At the HSE06 hybrid DFT level, KAcSn2Se4 (space group I4/mmm) shows a mean atomic volume of 30.2 Å³/atom.

At the MACE-MPA-0 (machine-learned potential) level, PbSnZnBeAs4 (space group I-4) shows a mean atomic volume of 24.9 Å³/atom.

According to HSE06 hybrid DFT, intermetallic ZrRhPtAu (space group Pmmm) has a Debye temperature (elastic) of 345.9 K.

At the DFT (PBEsol) level, Ba2SrNiO4 (barium strontium nickel oxide) (space group C2/c) shows a bulk modulus K of 83 GPa.

At the r2SCAN meta-GGA level, YIrSi3 (yttrium iridium silicide) (space group I4mm) shows a ΔEf of -0.84 eV atom⁻¹.

According to r2SCAN+SOC, SrCa2Sb2 (strontium calcium antimonide) (space group P-3m1) has an effective mass of electrons of 0.60 m₀.

According to r2SCAN meta-GGA, SrPb2SnTe4 (strontium lead tin telluride) (space group P2/m) (remark: doubtful) has a reciprocal of the direction-averaged inverse hole effective mass of 0.105 m₀.

At the PET-MAD-S 1.6 (machine-learned potential) level, TiTaWAl (space group F-43m) shows a bulk modulus K of 154 GPa.

According to r2SCAN meta-GGA, Ba2SrNP (space group P4/mmm) has a ΔEf of -0.87 eV atom⁻¹.

At the r2SCAN meta-GGA level, LiCdP (lithium cadmium phosphide) (space group R-3m) shows a ΔEf of -0.53 eV atom⁻¹.

According to HSE03, Y4Ti4Ga3Ge (yttrium titanium gallium germanide) (space group I4mm) (fixed Y4Ti4Si3Ge cell) has a calculated energy gap of 0.00 eV.

According to DFT-LDA, YAu2Si2 (yttrium gold silicide) (space group I4/mmm) (fixed YFe2Si2 cell) has a density of states within about 0.2 eV of the Fermi energy of 0.209 states/eV per atom.